Computed values

Formula; Case; Functional; Remark; Smallest principal component of the static permittivity tensor; Second-largest eigenvalue of the total (electronic + ionic) dielectric tensor; Largest eigenvalue of the static dielectric tensor
perovskite BaTiO3 with 3 Hf for Ti in 8 formula units; one quasi-random cell, stress-free, space group Cm, pseudocubic axes a ≤ b ≤ c, single domain at 0 K and fixed strain; DFT-LDA; "the same calculation in r2SCAN+rVV10 missed its lab check; the cell is polar, so this may be a frozen ferroelectric's response"; 39.8; 50.0; 53.5
perovskite CaTiO3 with 3 La for Ca and 3 Al for Ti in 8 formula units; one quasi-random cell, stress-free, space group P1, pseudocubic axes a ≤ b ≤ c, single domain at 0 K and fixed strain; r²SCAN+rVV10 with PBEsol's Born charges and ε∞; "this method missed its lab check; the perovskite cell's tilts and polarity may come from its cation order; the cell is polar, so this may be a frozen ferroelectric's response; r2SCAN+rVV10 overestimates undoped CaTiO3's permittivity"; 42.3; 67.4; 81.6
rutile TiO2 with 1 Al for Ti and 1 Cl for O in 16 formula units; lowest arrangement found, stress-free, space group Cm, the ideal rutile cell's axes a ≤ b, single domain at 0 K and fixed strain; DFT-LDA; "the same calculation in r2SCAN+rVV10 missed its lab check; the rutile cell can't hold a distortion that may lower it; a very soft mode makes the permittivity uncertain along one axis; the cell is polar, so this may be a frozen ferroelectric's response; undoped rutile TiO2 comes out much too soft"; 131; 142; 730
anatase-phase TiO2 with 2 Al substituted for Ti and 1 O atom removed in a cell of 8 formula units; lowest arrangement found, (101) film at +2% biaxial strain, space group P-1, the ideal anatase cell's axes, single domain at 0 K and fixed strain; DFT-LDA; "the same calculation in r2SCAN+rVV10 missed its lab check; for one orientation of the dopants"; 14.7; 20.0; 24.5
(001)-oriented SrTiO3/BaZrO3 perovskite superlattice; 3 and 1 cation planes in turn, stress-free, space group Pc, pseudocubic axes a ≤ b, single domain at 0 K and fixed strain; DFT-LDA; "the same calculation in r2SCAN+rVV10 missed its lab check; the cell is polar, so this may be a frozen ferroelectric's response; omits the quantum motion that keeps real SrTiO3 non-polar"; 52.0; 78.9; 82.0
perovskite CaZrO3; (111) film at +2% biaxial strain, space group P21/c, pseudocubic axes a ≤ b ≤ c, single domain at 0 K and fixed strain; GGA-PBEsol; not checked against measurements; 32.7; 34.5; 75.9
perovskite BaCeO3; stress-free, space group Pnma, pseudocubic axes a ≤ b ≤ c, single domain at 0 K and fixed strain; r²SCAN+rVV10 with PBEsol's Born charges and ε∞; -; 25.4; 27.5; 28.7
perovskite-structured SrTiO3; (110) film at +3% biaxial strain, space group Cc, pseudocubic axes a ≤ b, single domain at 0 K and fixed strain; GGA-PBEsol; "the same calculation in r2SCAN+rVV10 missed its lab check; the cell is polar, so this may be a frozen ferroelectric's response; omits the quantum motion that keeps real SrTiO3 non-polar"; 44.2; 72.1; 104
anatase cell of 8 TiO2 units in which scandium replaces 4 of the titanium atoms and 2 oxygen atoms are missing; lowest-energy configuration in the search, zero-stress geometry, symmetry C2/m, a ≤ b along the parent anatase axes, single-domain crystal at constant strain, 0 K; GGA-PBEsol; "the same calculation in r2SCAN+rVV10 missed its lab check; the anatase cell is partly reconstructed"; 13.1; 14.0; 21.3
rutile TiO2 supercell (8 formula units) containing 1 oxygen vacancy and 2 Sc substituting for Ti; single-domain Imm2 phase, lowest-energy configuration sampled, clamped at its stress-free lattice, 0 K, parent rutile axes ordered a ≤ b; DFT-LDA; "the same calculation in r2SCAN+rVV10 missed its lab check; undoped rutile TiO2 comes out much too soft"; 20.9; 39.0; 53.0
periodic (100) heterostructure of rutile-structured TiO2 and GeO2; 1 and 1 cation planes in turn, stress-free, space group Cmmm, the ideal rutile cell's axes, single domain at 0 K and fixed strain; GGA-PBEsol; "the same calculation in r2SCAN+rVV10 missed its lab check; undoped rutile TiO2 comes out much too soft"; 26.7; 38.1; 179
rutile TiO2 supercell (8 formula units) with 1 Al substituting for Ti and 1 F for O; lowest-energy configuration found, (110) film coherently strained to IrO2, space group Cm, ideal rutile axes with a ≤ b, single domain at 0 K and constant strain; DFT-LDA; "the same calculation in r2SCAN+rVV10 missed its lab check; the cell is polar, so this may be a frozen ferroelectric's response; undoped rutile TiO2 comes out much too soft"; 48.4; 62.3; 84.1
rutile TiO2 supercell (8 formula units) with 2 Y and 1 Mo substituting for Ti atoms; single-domain Imm2 phase, lowest-energy configuration sampled, clamped at its stress-free lattice, 0 K, parent rutile axes ordered a ≤ b; DFT-LDA; "the same calculation in r2SCAN+rVV10 missed its lab check; the cell is polar, so this may be a frozen ferroelectric's response; undoped rutile TiO2 comes out much too soft"; 18.3; 39.0; 58.5
a (100) superlattice of rutile TiO2 and SiO2; 3 and 3 cation planes in turn, stress-free, space group P2/m, the ideal rutile cell's axes, single domain at 0 K and fixed strain; r²SCAN+rVV10 with PBEsol's Born charges and ε∞; "this method missed its lab check; undoped rutile TiO2 comes out much too soft"; 21.9; 31.3; 75.5
rutile TiO2 supercell (8 formula units) containing 1 oxygen vacancy and 1 Mg substituting for Ti; fully strained single-domain (101) epilayer on MoO2, lowest-energy configuration sampled, SG P1, axes as in ideal rutile, at 0 K and constant strain; DFT-LDA; "the same calculation in r2SCAN+rVV10 missed its lab check; for one orientation of the dopants; the cell is polar, so this may be a frozen ferroelectric's response; undoped rutile TiO2 comes out much too soft"; 68.7; 82.3; 165
Hf-substituted perovskite SrTiO3 (1 Hf on Ti sites per 8 formula units); stress-free, space group R3, pseudocubic axes a ≤ b ≤ c, single domain at 0 K and fixed strain; r²SCAN+rVV10 with PBEsol's Born charges and ε∞; "this method missed its lab check; the cell is polar, so this may be a frozen ferroelectric's response; omits the quantum motion that keeps real SrTiO3 non-polar"; 84.7; 125; 125
(Ga, Sb) co-doped anatase TiO2 (2 Ga_Ti + 2 Sb_Ti in 8 f.u.); lowest-energy arrangement identified, zero stress, space group P2, ideal anatase setting with a ≤ b, monodomain, clamped (constant-strain) response at 0 K; GGA-PBEsol; the same calculation in r2SCAN+rVV10 missed its lab check; 14.1; 19.8; 28.0
perovskite-structured KTaO3; (001) film at +3% biaxial strain, space group Amm2, pseudocubic axes a ≤ b, single domain at 0 K and fixed strain; r²SCAN+rVV10 with PBEsol's Born charges and ε∞; "this method missed its lab check; the soft mode is very sensitive to the pseudopotentials"; 20.2; 29.1; 35.3
perovskite-structured GdScO3; (001)-oriented film under +2% biaxial strain, space group P21/m, pseudocubic axes with a ≤ b, single domain, 0 K, constant strain; GGA-PBEsol; not checked against measurements; 21.9; 29.3; 32.7
rutile TiO2 with 1 Al for Ti and 1 interstitial H in 8 formula units; lowest arrangement found, (001) film at -2% biaxial strain, space group P1, the ideal rutile cell's axes a ≤ b, single domain at 0 K and fixed strain; GGA-PBEsol; "the same calculation in r2SCAN+rVV10 missed its lab check; undoped rutile TiO2 comes out much too soft"; 69.4; 139; 214
perovskite-structured LaInO3; orthorhombic Pnma, pseudocubic axes a ≤ b ≤ c, single domain at 0 K, cell clamped at its zero-stress geometry; r²SCAN+rVV10 with PBEsol's Born charges and ε∞; -; 22.2; 24.0; 27.2
(La, Al) co-doped Ruddlesden-Popper Sr3Ti2O7 (2 La on Sr sites and 2 Al on Ti sites per 2 formula units); lowest arrangement found, stress-free, space group Cmcm, the ideal Ruddlesden-Popper cell's axes a ≤ b, single domain at 0 K and fixed strain; DFT-LDA; the same calculation in r2SCAN+rVV10 missed its lab check; 18.8; 31.4; 32.1
periodic (110) heterostructure of rutile-structured TiO2 and SnO2; 2 cation layers alternating with 2, unstressed P-1 phase, parent rutile axes with a ≤ b, single-domain state at 0 K, strain held fixed; DFT-LDA; "the same calculation in r2SCAN+rVV10 missed its lab check; undoped rutile TiO2 comes out much too soft"; 20.4; 23.6; 113
a (111) superlattice of perovskite SrTiO3 and CaTiO3; 1 and 3 cation planes in turn, stress-free, space group P21, pseudocubic axes a ≤ b ≤ c, single domain at 0 K and fixed strain; GGA-PBEsol; "the same calculation in r2SCAN+rVV10 missed its lab check; functionals disagree on how polar it is; the cell is polar, so this may be a frozen ferroelectric's response; omits the quantum motion that keeps real SrTiO3 non-polar"; 211; 344; 660
rutile TiO2 supercell (8 formula units) containing 1 oxygen vacancy and 2 Al substituting for Ti; lowest arrangement found, (101) film strained 50% of the way to the lattice of SnO2, space group P1, the ideal rutile cell's axes, single domain at 0 K and fixed strain; DFT-LDA; "the same calculation in r2SCAN+rVV10 missed its lab check; the cell is polar, so this may be a frozen ferroelectric's response; undoped rutile TiO2 comes out much too soft"; 24.6; 31.7; 90.1
rutile TiO2 supercell (8 formula units) with 2 Sc substituting for Ti and 2 F for O; lowest-energy configuration found, relaxed to zero stress, space group P1, ideal rutile axes with a ≤ b, single domain at 0 K and constant strain; GGA-PBEsol; "the same calculation in r2SCAN+rVV10 missed its lab check; the cell is polar, so this may be a frozen ferroelectric's response; undoped rutile TiO2 comes out much too soft"; 45.3; 73.5; 78.7
anatase TiO2 with 4 Zr for Ti in 8 formula units; one quasi-random cell, stress-free, space group P21, the ideal anatase cell's axes a ≤ b, single domain at 0 K and fixed strain; GGA-PBEsol; "the same calculation in r2SCAN+rVV10 missed its lab check; functionals disagree on how polar it is; the cell is polar, so this may be a frozen ferroelectric's response"; 18.8; 36.5; 62.4
rutile TiO2 supercell (8 formula units) containing 1 oxygen vacancy and 2 B substituting for Ti; lowest-energy configuration found, relaxed to zero stress, space group P1, ideal rutile axes with a ≤ b, single domain at 0 K and constant strain; r²SCAN+rVV10 with PBEsol's Born charges and ε∞; "this method missed its lab check; the rutile cell is probably only metastable; the cell is polar, so this may be a frozen ferroelectric's response; undoped rutile TiO2 comes out much too soft"; 27.6; 30.6; 41.4
rutile TiO2; (110) film at -1% biaxial strain, space group Cmmm, the ideal rutile cell's axes a ≤ b, single domain at 0 K and fixed strain; DFT-LDA; "the same calculation in r2SCAN+rVV10 missed its lab check; its symmetry isn't settled; undoped rutile TiO2 comes out much too soft"; 91.2; 220; 305
(001)-oriented SrTiO3/SrZrO3 perovskite superlattice; 1 and 1 cation planes in turn, stress-free, space group Pc, pseudocubic axes a ≤ b, single domain at 0 K and fixed strain; GGA-PBEsol; "the same calculation in r2SCAN+rVV10 missed its lab check; the cell is polar, so this may be a frozen ferroelectric's response; omits the quantum motion that keeps real SrTiO3 non-polar"; 37.8; 49.9; 61.6
Ge-substituted perovskite CaTiO3 (1 Ge on Ti sites per 8 formula units); zero-stress P-1 structure, a_pc ≤ b_pc ≤ c_pc, single domain, fixed strain, T = 0 K; DFT-LDA; "the same calculation in r2SCAN+rVV10 missed its lab check; functionals disagree over twofold along one direction; r2SCAN+rVV10 overestimates undoped CaTiO3's permittivity"; 102; 122; 131
rock-salt MgO supercell with 2 of its 16 Mg atoms replaced by Sr; one quasi-random cell, stress-free, space group Fmmm, pseudocubic axes a ≤ b ≤ c, single domain at 0 K and fixed strain; DFT-LDA; "the same calculation in r2SCAN+rVV10 missed its lab check; r2SCAN+rVV10 misses the rise in permittivity seen in real (Be,Mg)O films"; 14.2; 17.1; 18.5